compound, symmetry, theory, magnetic moment [μ_B/atom]
hexagonal Pu2Sn, "P6_3/mmc, #194", r2SCAN, 4.00
orthorhombic K4NaO15Ta5, "Pmm2, #25", r2SCANh, 0.00
Fe5Al8, I-43m, r2SCAN, 0.00
rhombohedral Ba3Mo2O9, "R-3c, #167", r2SCAN+rVV10, 0.00